{"compound": "PbS", "space_group": "Cmcm", "system": "Pb-site K", "method": "the study of a defect in HSE06 (with r2SCAN+rVV10's lattice and size correction)", "donor ionisation energy EC − ED calculated with HSE06 [eV]": 1.42, "acceptor transition level of the defect above the valence band maximum (HSE06) [eV]": 0.24, "deepest defect transition level measured from the nearer of the VBM and CBM (HSE06) [eV]": 0.24}
{"compound": "Ag₂InBS₄", "space_group": "I4̄", "method": "HSEsol", "calculated band-gap energy [eV]": 2.15}
{"compound": "Ti2TaC2", "space_group": "C2/c", "method": "r2SCAN", "cell volume per atom [Å³/atom]": 12.5}
{"compound": "Al₂S₃", "space_group": "R3̄m", "method": "vdW-DF-cx", "sliding barrier ΔE_slide [meV/Å^2]": 1.75, "interlayer slip barrier (harder-to-shear interface if there are two) [meV/Å^2]": 1.75}
{"compound": "Bi₃InTa₄O₁₆", "space_group": "P1", "method": "r2SCAN+rVV10", "magnetization M [μ_B/atom]": 0.00}
{"compound": "Sr2OS", "space_group": "P4/nmm", "method": "r2SCAN+rVV10", "formation enthalpy [eV atom⁻¹]": -2.62}
{"compound": "LuCu₆O₈ (331)", "space_group": "Fm3̄m", "method": "r2SCAN+U+rVV10", "surface energy σ [J m-2]": 1.17}
{"compound": "tetragonal PbSnF₄", "method": "r2SCAN+rVV10", "shear modulus of elasticity [GPa]": 13, "Young's modulus [GPa]": 36}